First-principles data

| formula | case | method | d_min(C_ads-Zn_surf) [Å] | d_min(Al_ads-O_surf) [Å] | largest Δd(Al-C) on adsorption [Å] | largest Δd(C-H) on adsorption [Å] |
|---|---|---|---|---|---|---|
| AlEt3 adsorbed on bare wurtzite ZnO(10-10) | not dissociated, surface concentration 0.75E14 cm-2 | r²SCAN+rVV10 | 2.12 | 1.81 | 0.245 | 0.021 |